CrAsS4 (space group C2/m), started as C2
functional: DFT-LDA
remark: doubtful: it includes the strain energy of another functional's geometry
total energy with respect to the C2/m structure (form 1): 0.120 meV/atom